When Hf2Ti3VIn2C2 (Fmmm) is calculated with vdW-DF2 (remark: doubtful: the cell and its end members may not have kept one structure), the energy of mixing ΔE_mix (reference states: HfTi2InC and HfV2InC, both in space group P4/mmm) is 0.011 meV atom⁻¹.